DFT results

| formula | symmetry | theory | remark | γ_surf [J/m2] |
|---|---|---|---|---|
| Th₂Os(101̄0) surface | P6/mmm | r2SCAN+rVV10 | perhaps lowered by a distortion | 1.03 |